Task: estimate the r2SCAN+rVV10 result for hexagonal Ru(0001) on trigonal CaZn2P2(0001).
Answer: shortest distance across 2.46 Å and interface dipole 1.35 eV

Q: What does r2SCAN with HSE06 band edges give for a-HfO2 with a Mg3Sn metal gate (remark: a learned potential made the glass; doubtful)?
A: The hole barrier is 4.61 eV.

Q: What does r2SCAN meta-GGA give for the (100) surface of Nd2ScSi2 (P4/mbm)?
A: The work function is 3.4 eV.

Q: What does r2SCAN+rVV10 with HSE06 band edges give for P63/mmc K3P(0001) on P4/nmm BaHI(001)?
A: The valence offset (film less substrate) is 3.10 eV and the conduction offset (film less substrate) is 0.476 eV.

Q: What does r2SCAN+rVV10 give for rhombohedral La4Ti3O12(10-14) on tetragonal BaO2(001)?
A: The work of separation is 0.756 J/m², the shortest distance across is 2.13 Å and the interface dipole is 0.952 eV.

Task: estimate the r2SCAN meta-GGA result for ScTi4N5 (C2/m).
Answer: bulk modulus 275 GPa

Q: What does r2SCAN+rVV10 with HSE06 band edges give for HfSSe on MoSeS (remark: this method failed a lab check: barrier for holes)?
A: The hole barrier from the lower sheet into the upper is -0.0985 eV.

Q: What does r2SCAN+rVV10 with HSE06 band edges give for B1 MgO(100) with an orthorhombic PtGe2(010) overlayer (remark: this method failed a lab check: a barrier's change between two metals on one substrate)?
A: The electron barrier is 2.61 eV and the hole barrier is 4.08 eV.

Task: estimate the HSE06+SOC result for the Zn0.5625Mg0.4375S0.6875Se0.3125–Al0.3125Ga0.6875P0.6875Sb0.3125 heterointerface, coherently strained to (110)-oriented Ge (remark: this method failed a lab check: barrier for electrons).
Answer: electron barrier from the first layer into the second 0.142 eV

Task: estimate the r2SCAN+rVV10 result for matlockite-type BaHCl(001) on hexagonal WSe2(0001).
Answer: work of separation 0.236 J/m², shortest distance across 3.35 Å and interface dipole 0.116 eV

Task: estimate the r2SCAN+rVV10 result for tetragonal Sr2Nb5O9(001) on orthorhombic NiSi(001).
Answer: work of separation 1.54 J/m², shortest distance across 1.77 Å and contact potential -1.70 eV

Task: estimate the r2SCAN+rVV10 with HSE06 band edges result for monolayer SnSe2 on RhTe2 (remark: this method failed a lab check: a barrier's change between two contacts, against spectra).
Answer: electron barrier 0.137 eV and hole barrier 1.30 eV